When CoAl3 (P4/mmm) (-1.2% uniaxial strain along [100]) is calculated with PET-OMat-S (machine-learned potential), the strain-induced change in total energy is 1.185 meV/atom and the longitudinal stress in uniaxial tension (+) or compression (−) is -2.296 GPa.